Computed values

[PBEsol] InGa2Al2As5 (R3m, No. 160): theoretical band gap = 0.22 eV
[PBEsol] PdPtSe2S2 (P-1, No. 2): density = 6.907 g/cm³, mean distance to the nearest neighbour = 2.283 Å, lattice constant a = 5.547 Å, lattice constant b = 5.651 Å, lattice constant c = 8.037 Å, mean distance from Pd to its 4 nearest neighbours = 2.375 Å
[PBE] Cs2Pb2IBr5 (I4/mmm, No. 139): bulk modulus = 18 GPa
[PBEsol] pyrite-type nickel disulphide (Pa-3, No. 205), (001) surface, 5.5 Å thick film: mean distance to the nearest neighbour = 2.172 Å, distance between the film's outermost nuclei = 4.063 Å
[PET-OMat-S (machine-learned potential)] WMo2S6, neutral molybdenum-on-tungsten antisite defect in a sheet, supercell size: 36 atoms, reference: pure elements: formation energy = -0.20 eV
[r2SCAN] PbAs2O6 (P-31m, No. 162), arsenic-site germanium, on 1 of 6 sublattice sites (remark: doubtful): substitution energy = 0.06 eV
[PBE] mawbyite (H2PbFe2As2O10), iron-site platinum, doped with 25% platinum (remark: not the ground state): lattice constant a = 9.277 Å, lattice constant b = 6.359 Å, lattice constant c = 7.725 Å, mean distance from the doped site to its 6 nearest neighbours = 2.036 Å, change in volume per atom = 1.212 %
[LDA] Ge5Si11 (Pm), neutral Ge vacancy (site 2 of 5), 32-atom cell: theoretical gap between filled and empty levels = 0.000 eV
[PBEsol] SrCdF4 (R-3m, No. 166), (11-20) surface, 7.9 Å thick film: surface energy = 0.49 J/m2
[PW91] K2TaNbO6 (Imm2, No. 44): theoretical band gap = 1.98 eV [measured: KTa0.5Nb0.5O3 (alloy): band gap = 3.6 eV]
[r2SCAN] W4Mo3 (I4/mmm), (101) surface, 9.3 Å film: surface energy = 3.94 J/m2
[PBE] SnSiO4 (P-421m), neutral Si vacancy, 24-atom cell: theoretical widest gap near the Fermi level = 2.150 eV, theoretical gap between filled and empty levels = 0.000 eV